Calculated properties

oxygen vacancy near the a-HfO2/a-In2O3 interface, 6.5 Å into the amorphous In2O3 from interface 2, at a site bonded to 4 In
functional: HISS
remark: one site in one model; shallow levels aren't counted; a lower structure may be missing
stable charge across the gap of amorphous In2O3: 2 e